Calculations on Cu$_3$PBi [P$\bar{6}$m2] with GGA-PBEsol yield a V/N of 19.4 A^3/atom.